When Sc6NiRu (I4/mmm) is calculated with DFT (r2SCAN), the volume-specific absorption cross-section σ_abs/V of a small sphere in H₂O (400–700 nm) is 18 μm²/μm³ and the volume-specific absorption cross-section σ_abs/V of a small sphere in H₂O (700–1350 nm) is 7.2 μm²/μm³.

We ran DFT (r2SCAN) on Ti4Ru3Pt (Pmmm) and found that its volume-specific absorption cross-section σ_abs/V of a small sphere in H₂O (400–700 nm) is 7.6 μm²/μm³ and its volume-specific absorption cross-section σ_abs/V of a small sphere in H₂O (700–1350 nm) is 4.5 μm²/μm³.

When Zr2Pt9Ga (P4/mmm) is calculated with DFT (r2SCAN), the volume-specific absorption cross-section σ_abs/V of a small sphere in H₂O (400–700 nm) is 8.2 μm²/μm³ and the volume-specific absorption cross-section σ_abs/V of a small sphere in H₂O (700–1350 nm) is 2.4 μm²/μm³.

We ran DFT (r2SCAN) on Sr3YPt8 (R3m) and found that its volume-specific absorption cross-section σ_abs/V of a small sphere in H₂O (400–700 nm) is 19 μm²/μm³ and its volume-specific absorption cross-section σ_abs/V of a small sphere in H₂O (700–1350 nm) is 5.0 μm²/μm³.

We ran DFT (r2SCAN) on MgPdPtZn (I-4m2) and found that its volume-specific absorption cross-section σ_abs/V of a small sphere in H₂O (400–700 nm) is 23 μm²/μm³ and its volume-specific absorption cross-section σ_abs/V of a small sphere in H₂O (700–1350 nm) is 4.4 μm²/μm³.

We ran DFT (r2SCAN) on CmSiO4 (I41/amd) and found that its volume-specific absorption cross-section σ_abs/V of a small sphere in H₂O (400–700 nm) is 12 μm²/μm³ and its volume-specific absorption cross-section σ_abs/V of a small sphere in H₂O (700–1350 nm) is 20 μm²/μm³.

When NaYPd6O8 (Pm-3) is calculated with DFT (r2SCAN), the volume-specific absorption cross-section σ_abs/V of a small sphere in H₂O (400–700 nm) is 17 μm²/μm³ and the volume-specific absorption cross-section σ_abs/V of a small sphere in H₂O (700–1350 nm) is 5.0 μm²/μm³.

When LaTiN2 (Pmmn) is calculated with DFT (r2SCAN), the volume-specific absorption cross-section σ_abs/V of a small sphere in H₂O (400–700 nm) is 17 μm²/μm³ and the volume-specific absorption cross-section σ_abs/V of a small sphere in H₂O (700–1350 nm) is 12 μm²/μm³.

When ZrPtAl5 (P4/mmm) is calculated with DFT (r2SCAN), the volume-specific absorption cross-section σ_abs/V of a small sphere in H₂O (400–700 nm) is 15 μm²/μm³ and the volume-specific absorption cross-section σ_abs/V of a small sphere in H₂O (700–1350 nm) is 6.0 μm²/μm³.

When La3Pd4Sn4 (Immm) is calculated with DFT (r2SCAN), the volume-specific absorption cross-section σ_abs/V of a small sphere in H₂O (400–700 nm) is 17 μm²/μm³ and the volume-specific absorption cross-section σ_abs/V of a small sphere in H₂O (700–1350 nm) is 5.8 μm²/μm³.

We ran DFT (r2SCAN) on Ag8Au2Zn (C2/m) and found that its volume-specific absorption cross-section σ_abs/V of a small sphere in H₂O (400–700 nm) is 45 μm²/μm³ and its volume-specific absorption cross-section σ_abs/V of a small sphere in H₂O (700–1350 nm) is 0.66 μm²/μm³.

When HfNiRhZn (F-43m) is calculated with DFT (r2SCAN), the volume-specific absorption cross-section σ_abs/V of a small sphere in H₂O (400–700 nm) is 15 μm²/μm³ and the volume-specific absorption cross-section σ_abs/V of a small sphere in H₂O (700–1350 nm) is 7.6 μm²/μm³.